{"compound": "Lu2BiPO8", "space_group": "C2, No. 5", "method": "PBEsol", "average electron effective mass [m0]": 0.66}
{"compound": "Ag2CuGaF6", "space_group": "C2/m, No. 12", "method": "r2SCAN+SOC", "formation energy from the elements [eV atom⁻¹]": -1.88}